| Formula | Symmetry | Method | Remark | Enthalpy of formation [eV/atom] |
|---|---|---|---|---|
| KLaHf2O6 (potassium lanthanum hafnium oxide) | C2/m, No. 12 | r2SCAN | doubtful: two programs disagree under PBEsol | -3.37 |
| intermetallic ScCu4In | F-43m, No. 216 | rMS-RPBEl | - | -0.31 |
| NaAlSe2 (sodium aluminum selenide) | R-3m, No. 166 | RPA@r2SCAN | - | -1.26 |
| Sr2PtZn | Amm2 | rMS-RPBEl | - | -0.51 |